Computed values

Within optB86b-vdW, Ga2Y2ICl7 (P1, #1) (remark: doubtful: it includes the strain energy of another functional's geometry) is found to have an energy relative to the composition-weighted average of YGaI4 and YGaCl4 in their C2/m forms of 8.328 meV atom⁻¹.